formula	symmetry	functional	calculated band gap [eV]
CsKV₂N₄	F4̄3m	DD-RSH-CAM	1.23